crystal & space group & functional & result \\
\hline
orthorhombic Mg$_3$Al$_2$ & #65 & r2SCAN & field gradient Vzz (Al) 1.40 ×10²¹ V/m²; field gradient's asymmetry (Al) 0.54; quadrupole coupling size (Al) 4.97 MHz; highest NQR line (Al) 1.42 MHz \\
samarium cobaltate perovskite & - & r2SCAN+U & field gradient Vzz (Co) -0.67 ×10²¹ V/m²; field gradient's asymmetry (Co) 0.83; quadrupole coupling size (Co) 6.81 MHz; highest NQR line (Co) 1.35 MHz \\